Simulation summary

Compound & Symmetry & Case & Functional & Result & experiment \\
\hline
monoclinic GeSi$_{2}$O$_{6}$ & C2 & - & r2SCAN & crystal density 3.21 g/cm³; decomposition energy (negative if stable) 29 meV/atom; cohesive energy (E$_{coh}$) 5.95 eV per atom & - \\
monoclinic ZnInGaAs$_{2}$S & Cm & - & r2SCAN & crystal density 5.07 g/cm³; decomposition energy (negative if stable) 67 meV/atom; cohesive energy (E$_{coh}$) 3.11 eV per atom & - \\
tetragonal Pb$_{3}$Cu$_{2}$O$_{4}$ & P4/mnc & - & r2SCAN+U & crystal density 7.85 g/cm³; decomposition energy (negative if stable) 46 meV/atom & - \\
monoclinic MgTaVPt$_{3}$Ge$_{3}$ & Cm & - & r2SCAN & crystal density 11.03 g/cm³; decomposition energy (negative if stable) -16 meV/atom; cohesive energy (E$_{coh}$) 5.40 eV per atom & - \\
cubic W$_{2}$MoTc & Fm$\bar{3}$m & - & r2SCAN & crystal density 15.12 g/cm³; cohesive energy (E$_{coh}$) 6.94 eV per atom; density of states at the Fermi energy 0.729 per eV per atom & - \\
monoclinic TiNbTe$_{4}$ & P2/m & - & r2SCAN+D4 & crystal density 6.52 g/cm³; decomposition energy (negative if stable) 25 meV/atom; density of states at the Fermi energy 0.59 per eV per atom & - \\
cubic technetium & Im$\bar{3}$m & spin-paired calculation & r2SCAN+rVV10 & crystal density 11.37 g/cm³; cohesive energy (E$_{coh}$) 6.40 eV per atom; density of states at the Fermi energy 1.31 per eV per atom & Tc (hex, P63/mmc): density = 11.5 g/cm³; Tc (hexagonal, P63/mmc): cohesive energy = 6.85 eV per atom \\
monoclinic V$_{2}$WO$_{8}$ & P2$_{1}$/c & - & r2SCAN+U & crystal density 4.37 g/cm³; decomposition energy (negative if stable) 26 meV/atom & - \\